At the LC-ωPBE-D3(BJ)/SMD//B3LYP-D4 level, the aqueous reaction HF + SiH(SiH3)2(OSiH3) → SiHF(SiH3)(OSiH3) + SiH4 (undissociated molecules at 1 mol/L in pure water, no explicit solvent) (remark: checked against only a few measurements; the continuum hydrates HF too weakly) shows a free energy of reaction ΔG_r (T = 25 °C) of -125.6 kJ mol⁻¹.
According to DLPNO-CCSD(T)/CBS//B3LYP-D4 plus ωB97M-V/SMD solvation, HF(aq) + Zn(OH)(OGa(OH)2(H2O))(H2O)2(aq) → Ga(OH)3(H2O)(aq) + ZnF(OH)(H2O)2(aq) (undissociated solutes at 1 mol L⁻¹ in pure water, no explicit solvent molecules) (remark: checked against only a few measurements; the continuum hydrates HF too weakly) has a free energy of reaction ΔG_r (T = 25 °C) of 10.0 kJ mol⁻¹.
At the DLPNO-CCSD(T)/CBS//B3LYP-D4 plus ωB97M-V/SMD solvation level, the aqueous reaction H2O2 + Si(OH)3(GeH3) → H2O + Si(OH)3(OGeH3) (undissociated molecules at 1 mol/L in pure water, no explicit solvent) (remark: checked against only a few measurements) shows a free energy of reaction ΔG_r (T = 25 °C) of -477.1 kJ mol⁻¹.
According to LC-ωPBE-D3(BJ)/SMD//B3LYP-D4, the H2O2 + GeF(OH)2(OSiH3) reaction yielding GeF(OH)2(OOH) + SiH3(OH) in water (undissociated solutes at 1 mol L⁻¹ in pure water, no explicit solvent molecules) (remark: checked against only a few measurements) has a free energy of reaction ΔG_r (T = 25 °C) of 27.3 kJ mol⁻¹.